Simulation summary

Cs₂KVF₆ (R3̄m), (011̄2) surface plane, half a plane of Cs termination above F by r2SCAN+U => γ_surf 0.41 J/m^2
Te₃SeO₈ (P1̄), (100) surface plane, O termination above O and Te by r2SCAN+rVV10 => γ_surf 0.59 J/m^2
ZrP₂S₆ (P4₂/m), (100) surface plane, P termination above 2 S by DFT-r2SCAN => γ_surf 0.29 J/m^2
FeNi5 (Cmmm), (131) surface, ending in FeNi5 over FeNi5 by DFT-r2SCAN => γ_surf 2.23 J/m^2